[r2SCAN] AlGaO2 (space group R-3m): T_vis of a 10 nm film = 41 %
[r2SCAN] AlCuPdCa (space group R3m): T_vis of a 10 nm film = 54 %
[r2SCAN] PtSr2LiN2 (space group Pmmm): T_vis of a 10 nm film = 64 %
[r2SCAN+rVV10] TaS3 (space group P21/m): T_vis of a 10 nm film = 48 %
[r2SCAN] CuSe (space group Cmcm): T_vis of a 10 nm film = 52 %
[r2SCAN] LaCaN4 (space group C2): T_vis of a 10 nm film = 75 %
[r2SCAN] Ga4BaGe3 (space group P4/mmm): T_vis of a 10 nm film = 17 %
[r2SCAN] NiSrAs (space group P63/mmc): T_vis of a 10 nm film = 49 %
[r2SCAN] YGeS (space group P4/nmm): T_vis of a 10 nm film = 48 %
[r2SCAN+rVV10] InSbS2 (space group R-3m): T_vis of a 10 nm film = 38 %
[r2SCAN] CrGeON (space group P4/mmm): T_vis of a 10 nm film = 58 %
[r2SCAN] BiIrCa2N (space group P4/mmm): T_vis of a 10 nm film = 44 %
[r2SCAN+rVV10] 1T-TaSe2 (space group P-3m1): T_vis of a 10 nm film = 59 %
[r2SCAN] IrCuCa2N2 (space group Pmmm): T_vis of a 10 nm film = 53 %
[r2SCAN+rVV10] KZr2Se6 (space group Immm): T_vis of a 10 nm film = 54 %
[r2SCAN] NbO2 (space group C2): T_vis of a 10 nm film = 68 %
[r2SCAN] BaSi3 (space group P63/mmc): T_vis of a 10 nm film = 25 %
[r2SCAN+rVV10] K3Po2S (space group P-62m): T_vis of a 10 nm film = 82 %
[r2SCAN] PdSrP2 (space group Cmcm): T_vis of a 10 nm film = 47 %
[r2SCAN] NiCa2AsN (space group P4/mmm): T_vis of a 10 nm film = 46 %
[r2SCAN] Ca2SrGe6 (space group P6/mmm): T_vis of a 10 nm film = 39 %
[r2SCAN] PtCaP (space group P-6m2): T_vis of a 10 nm film = 45 %
[r2SCAN] Zn2Pd2CaSr (space group P-3m1): T_vis of a 10 nm film = 34 %
[r2SCAN] Au2F (space group C2): T_vis of a 10 nm film = 50 %